First-principles data

With r2SCAN shifted to the HSE06 gap, we obtain for Y4N2Te2S in C2/m a refractive index at long wavelengths of 2.83, an electronic permittivity of 8.01, a refractive index at 589 nm of 2.83, a birefringence at long wavelengths of 0.249, a birefringence at 589 nm of 0.689 and an onset of direct absorption at 1 per μm of 1.11 eV.